Calculated properties

Q: What does r2SCAN+rVV10 give for Cu2ZnMnTe4 (I-42m, tetragonal)?
A: The electrons per atom (filled shells, Cu 3d) is 9.7, the band centre from the Fermi level (filled shells, Cu 3d) is -2.40 eV, the electrons per atom (filled shells, Zn 3d) is 10, the band centre from the Fermi level (filled shells, Zn 3d) is -6.88 eV, the electrons per atom (filled shells, Mn 3d) is 5.4 and the band centre from the Fermi level (filled shells, Mn 3d) is -2.99 eV.